Simulation summary

With r²SCAN+U+rVV10 shifted to the HSE06 gap, we obtain for Cd1 Cl8 Mn2 Sn1 in P2/m, monoclinic a 589 nm refractive index along an indicatrix axis inclined at 12° to a of 2.02, an index of refraction at 589 nm for light polarized 11° from the c-axis of 2.03 and a real part of the refractive index for E ∥ b at 589 nm of 2.03.

Calculations on MgMoTeO6 in P21212 with r²SCAN+rVV10 shifted to the HSE06 gap yield a refractive index at 589 nm for light polarized along a of 2.21, a real part of the refractive index for E ∥ b at 589 nm of 2.30 and a refractive index along the c axis at 589 nm of 2.05.